Calculated properties

Ti(OH)₂I₂···H₂O precursor complex on the gas-phase protolysis pathway to Ti(OH)₃I + HI, spin multiplicity 1 by ωB97X-D3(BJ) → entropy difference ΔS vs. free reactants (298 K, 1 bar) -141.9 J/(mol K), net charge of the first reactant fragment from Hirshfeld population analysis -0.17 e
Ar diffusion along the Σ11 (113)[1-10] symmetric tilt grain boundary in fcc Rh by RPBE (remark: the same calculation in r2SCAN missed its lab check) → Q = E_f + Em along [1-10] (E_f = 0 if no defect must form) 2.35 eV, Q = E_f + Em along [33-2] (E_f = 0 if no defect must form) 2.76 eV, activation energy difference relative to bulk diffusion, along the easiest direction -0.20 eV, lowest grain-boundary diffusion activation energy relative to bulk, including the segregation energy -1.26 eV
an O vacancy holding one H in amorphous In-La oxide (In:La = 5:1), 5 sampled sites that can trap electrons, Fermi level at the conduction band minimum by HSE06 hybrid DFT (remark: a learned potential made the glass; not checked against measurements) → percentage of sites with q = +1 as the lowest-energy charge state 100 %
bare Cu2O(111), recoil ejection of O from the surface, kick along the outward normal to the O atom, which has 4 O-Cu bonds to the surface and lies 1.14 Å below the highest atom, 1.24 nm² cell at 0 K by r2SCAN meta-GGA → ⟨d(O-Cu)⟩ to the surface before the kick 1.85 Å, initial Bader charge of the O recoil atom -1.09 e, mean Bader charge on the bonded Cu neighbors before the kick 0.58 e
atomic N adsorbed on α-cristobalite SiO2(101) with 4.9 Si-H per nm², coverage 0.61 per nm², reacted: NH (with H from the surface, on Si) by HSE06-D3//r2SCAN+rVV10 (remark: not checked against measurements; other products may be lower) → reactive adsorption energy E_ads vs. gas-phase adsorbate (more negative = stronger binding) -3.73 eV
Eu-substituted m-phase Hf₀.₅Zr₀.₅O₂ (P21/c) with a Eu cation fraction of 12.5% and a compensating O-vacancy fraction of 3.12%, fully relaxed, single Hf₁₄Zr₁₄Eu₄O₆₂ SQS by r2SCAN+rVV10 (remark: not checked against measurements) → arithmetic mean of the Voigt and Reuss bulk moduli 181 GPa, GH 87 GPa
clean (100) surface of germanium with p(2×2) ordering of buckled dimers, In atom (in CH3In; bonded to C, and to 2 Ge of the surface) of the adsorbed product of the step InMe2* → InMe* + Me* (earlier: InMe3 dissociates at its bond to Me), areal coverage of 0.78 per square nanometer by PBEsol ΔSCF on r2SCAN+rVV10 geometries (remark: its lab check passed, but had no case like this; its calibration, in a metal, may not carry over; the product may have lower forms) → In 3d5/2 binding energy (referenced to the vacuum level of the adsorbate-free surface, calibrated to one measured line) 448.92 eV
a-InZnO (In:Zn = 1:5), Zn atom (bonded to 4 O; 2.40 Å from the defect) at interstitial H (charge -1; as H on metal; nearest metals Zn at 1.6 Å, Zn at 1.7 Å, Zn at 2.4 Å, Zn at 2.5 Å and In at 3.1 Å) by r2SCAN meta-GGA (remark: not checked against measurements; a learned potential made the glass; usually not the lowest form at this charge; without the cell's charged background, about 0.2 eV higher per unit of positive charge; with the core hole its sign may differ) → initial-state contribution to the Zn 1s binding energy shift from the average over Zn atoms in the defect-free film 0.06 eV, initial-state Zn 1s core-level shift (CLS) from the same atom's binding energy in the pristine structure -0.08 eV